compound & space group & case & method & remark & theoretical band gap [eV] \\
\hline
Cd$_3$GaIn$_2$P$_3$Se$_3$ & Cm & under 2 GPa pressure & PBEsol+D3 & - & 0.6 \\
ordered Hg$_{0.5}$Zn$_{0.5}$S & Pmn2$_1$ & - & HSE06 & - & 1.5 \\
Al$_3$In$_3$P$_5$Sb & Cm & - & r2SCAN+D4 & - & 1.2 \\
Hf2SnSe5Te & Cm & - & v2-sregTM & doubtful: the gap is so narrow that the bands may be crossed or inverted & 0.1 \\